Simulation summary

Q: What does r²SCAN give for Y2Ir4AlSn3 (space group P-4m2)?
A: The DOS at EF is 0.62 per eV per atom.

Task: estimate the r²SCAN result for Sr2AuGa4Ge3 (space group P-4m2).
Answer: Re εr at 633 nm wavelength -4.6 and imaginary part of the dielectric constant at a wavelength of 633 nm 28

Task: estimate the r²SCAN shifted to the HSE06 gap result for AgSbTeO6 (space group P-31c).
Answer: no(589 nm) 2.05 and index of refraction for c-polarized light (589 nm) 2.00

Task: estimate the r²SCAN result for Hf2Mg3Sc2 (space group Cmmm).
Answer: maximum ρλ over the transport axes 32.6 ×10⁻¹⁶ Ω m²